Calculated properties

- SiC: 4H-SiC with 3 C and 1 H added, and 1 Si removed, in charge state +1, structure 8e99a0: r2SCAN E − E_initial -11.61 eV
- Si: the Si(001) surface with 2 N, 1 O and 1 H added, and 1 Si removed, structure 236af5: r2SCAN E − E_initial 0.37 eV